O at a subsurface interstitial site of Si-terminated tetragonal WSi$_2$(112), least tightly bound of 8 adsorbed O per cell (9.7 per nm²), incorporated at its most favorable site up to 2.15 Å into the slab, with the others kept on the surface by rev-vdW-DF2 (remark: the layer reconstructs the surface, and other reconstructions may be lower; metastable, as a structure with another adatom moved lies lower) -> perpendicular height of oxygen measured from the outermost atoms of the clean surface -0.40 angstrom, nearest O–Si separation 1.78 angstrom, nearest O–W separation 2.19 angstrom, distance d_O–O to the nearest neighbouring O of the overlayer 2.56 angstrom, Bader charge on O -1.58 e
interstitial O atom in the subsurface layers of the Al/Co-terminated CoAl(110) slab, least tightly bound of 7 adsorbed O per cell (10.3 per nm²), incorporated at its most favorable site up to 2.15 Å into the slab, with the others kept on the surface by rev-vdW-DF2 (remark: metastable, as a structure with another adatom moved lies lower) -> perpendicular height of oxygen measured from the outermost atoms of the clean surface -0.29 angstrom, nearest O–Co separation 1.80 angstrom, nearest O–Al separation 1.87 angstrom, distance d_O–O to the nearest neighbouring O of the overlayer 2.41 angstrom, Bader charge on O -1.40 e
transition state for diffusion of O into the Al-terminated θ-CuAl2(001) surface, the most weakly bound atom of an adsorbed layer of 5.5 O atoms/nm² (4 per cell), with the others left on the surface, between its most stable site up to 2.15 Å deep and that 2.15 to 4.3 Å deep by rev-vdW-DF2 -> perpendicular height of oxygen measured from the outermost atoms of the clean surface -2.52 angstrom, nearest O–Al separation 1.84 angstrom, distance d_O–O to the nearest neighbouring O of the overlayer 5.55 angstrom, Bader charge on O -1.79 e
one oxygen atom incorporated on the aluminum sublattice of RhAl at 2.2 Å below the Al/Rh-terminated (110) face, off-site relaxation of O by rev-vdW-DF2 (remark: metastable, as the impurity lies over 1 eV lower away from the site) -> perpendicular height of oxygen measured from the outermost atoms of the clean surface -2.08 angstrom, Δr(O) relative to the lattice site 1.35 angstrom, nearest O–Al separation 1.82 angstrom, nearest O–Rh separation 2.02 angstrom, Bader charge on O -1.10 e, max. host atom displacement 0.18 angstrom
substitutional O impurity at a lattice site 2.2 Å beneath the (0001) surface of Ti, off-site relaxation of O by rev-vdW-DF2 (remark: magnetic, but relaxed without spin; a whole plane shifted sideways, so it may depend on the slab's size; metastable, as a structure with a displaced host atom lies over 1 eV lower) -> perpendicular height of oxygen measured from the outermost atoms of the clean surface -1.31 angstrom, Δr(O) relative to the lattice site 1.24 angstrom, nearest O–Ti separation 2.01 angstrom, Bader charge on O -1.38 e, max. host atom displacement 0.78 angstrom
one oxygen atom incorporated substitutionally on the titanium sublattice 1.0 Å beneath the C49-TiSi$_2$(021) surface terminated by silicon, axes a < c < b, O relaxes off the site by rev-vdW-DF2 (remark: the real surface would probably be partly covered by its own adatoms) -> perpendicular height of oxygen measured from the outermost atoms of the clean surface 0.32 angstrom, Δr(O) relative to the lattice site 2.37 angstrom, nearest O–Si separation 1.77 angstrom, nearest O–Ti separation 2.12 angstrom, Bader charge on O -1.56 e, max. host atom displacement 0.16 angstrom
substitutional O at the Ni site 1.4 Å below the Al-terminated NiAl(100) surface, off-site relaxation of O by rev-vdW-DF2 -> perpendicular height of oxygen measured from the outermost atoms of the clean surface 0.68 angstrom, Δr(O) relative to the lattice site 2.11 angstrom, nearest O–Al separation 1.84 angstrom, Bader charge on O -1.74 e, max. host atom displacement 0.42 angstrom
oxygen incorporated at one Si lattice site 3.0 Å beneath the NiSi$_2$(111) surface (Si-terminated), off-site relaxation of O by rev-vdW-DF2 -> perpendicular height of oxygen measured from the outermost atoms of the clean surface -3.75 angstrom, Δr(O) relative to the lattice site 1.12 angstrom, nearest O–Si separation 1.65 angstrom, nearest O–Ni separation 2.07 angstrom, Bader charge on O -1.34 e, max. host atom displacement 0.16 angstrom
subsurface interstitial O under the Al-terminated γ-TiAl(110) surface, indices of the four-atom cell, 1.5 O atoms/nm², most stable site 2.15 to 5 Å deep by rev-vdW-DF2 -> perpendicular height of oxygen measured from the outermost atoms of the clean surface -5.51 angstrom, nearest O–Al separation 1.85 angstrom, nearest O–Ti separation 2.06 angstrom, Bader charge on O -1.59 e
substitutional O impurity at a lattice site 2.1 Å beneath the (0001) surface of Ru, off-site relaxation of O by rev-vdW-DF2 -> perpendicular height of oxygen measured from the outermost atoms of the clean surface -3.04 angstrom, Δr(O) relative to the lattice site 0.98 angstrom, nearest O–Ru separation 1.98 angstrom, Bader charge on O -0.82 e, max. host atom displacement 0.08 angstrom
O in place of one Ir atom 4.4 Å below the Al/Ir-terminated IrAl(110) surface, O relaxes off the site by rev-vdW-DF2 -> perpendicular height of oxygen measured from the outermost atoms of the clean surface -4.40 angstrom, Δr(O) relative to the lattice site 1.16 angstrom, nearest O–Al separation 2.02 angstrom, nearest O–Ir separation 2.13 angstrom, Bader charge on O -1.57 e, max. host atom displacement 0.29 angstrom
substitutional O impurity at a lattice site 3.7 Å beneath the (110) surface of Cu, off-site relaxation of O by rev-vdW-DF2 -> perpendicular height of oxygen measured from the outermost atoms of the clean surface -2.94 angstrom, Δr(O) relative to the lattice site 0.97 angstrom, nearest O–Cu separation 2.02 angstrom, Bader charge on O -0.97 e, max. host atom displacement 0.19 angstrom
the transition state for diffusion of O into the Ir(111) surface, the most weakly bound atom of an adsorbed layer of 5.2 O atoms/nm² (3 per cell), with the others left on the surface, between its most stable site on the surface and that up to 2.15 Å deep by rev-vdW-DF2 -> perpendicular height of oxygen measured from the outermost atoms of the clean surface -0.27 angstrom, nearest O–Ir separation 1.95 angstrom, distance d_O–O to the nearest neighbouring O of the overlayer 2.55 angstrom, Bader charge on O -0.86 e
single O-for-Mo substitution 1.1 Å under the terminating Si plane of tetragonal MoSi$_2$(112), off-site relaxation of O by rev-vdW-DF2 (remark: metastable, as the impurity lies over 1 eV lower away from the site) -> perpendicular height of oxygen measured from the outermost atoms of the clean surface -1.16 angstrom, Δr(O) relative to the lattice site 1.33 angstrom, nearest O–Si separation 1.81 angstrom, Bader charge on O -1.66 e, max. host atom displacement 0.44 angstrom
Rh(100) with one top-layer Rh atom replaced by O, off-site relaxation of O by rev-vdW-DF2 -> perpendicular height of oxygen measured from the outermost atoms of the clean surface 0.96 angstrom, Δr(O) relative to the lattice site 2.31 angstrom, nearest O–Rh separation 1.99 angstrom, Bader charge on O -0.77 e, max. host atom displacement 0.12 angstrom
O in place of one Ta atom 2.2 Å below the Ta(110) surface, O relaxes off the site by rev-vdW-DF2 -> perpendicular height of oxygen measured from the outermost atoms of the clean surface -3.35 angstrom, Δr(O) relative to the lattice site 1.50 angstrom, nearest O–Ta separation 2.11 angstrom, Bader charge on O -1.30 e, max. host atom displacement 0.31 angstrom